DFT results

r2SCAN meta-GGA gives Mg1 Rh1 Sn1 (F-43m, No. 216) a formation energy of -0.47 eV/atom.
r2SCAN meta-GGA predicts that Zr3MnIr2 (Cmmm) has a formation energy of -0.62 eV/atom.
r2SCAN meta-GGA predicts that In1 Se8 W4 (F-43m, No. 216) has a formation energy of -0.50 eV/atom.
r2SCAN meta-GGA predicts that EuTiV2O8 (C2) has a formation energy of -2.96 eV/atom.
r2SCAN meta-GGA predicts that Ag1 Ga3 La2 (Fmmm, No. 69) has a formation energy of -0.66 eV/atom.
r2SCAN+rVV10 predicts that Cs2Zn3Se4 (Ibam) has a formation energy of -1.11 eV/atom.
r2SCAN+rVV10 gives Au1 Bi6 Rh1 (C2/m, No. 12) a formation energy of -0.04 eV/atom.
r2SCAN meta-GGA gives Ba6 Pt1 Zn2 (P21/c, No. 14) a formation energy of -0.30 eV/atom.
r2SCAN+rVV10 predicts that Ag1 Br4 Hg1 Tl1 (P21/m, No. 11) has a formation energy of -0.59 eV/atom.
r2SCAN meta-GGA predicts that Na2TmSbS4 (P2/m) has a formation energy of -1.45 eV/atom.
r2SCAN meta-GGA gives Ag2 Ca1 S2 (P-3m1, No. 164) a formation energy of -1.04 eV/atom.
r2SCAN meta-GGA predicts that Cu5 Mg13 Y5 (Cmcm, No. 63) has a formation energy of -0.16 eV/atom.